Simulation summary

compound, space group, theory, remark, result
orthorhombic GaB₄P₄Sb, No. 44, HSE12s, doubtful, calculated VBM–CBM gap 0.3 eV
monoclinic Cu₄SiGeTe₆, No. 8, DFT (LDA), doubtful: it includes the strain energy of another functional's geometry, formation energy per atom 0.0 eV per atom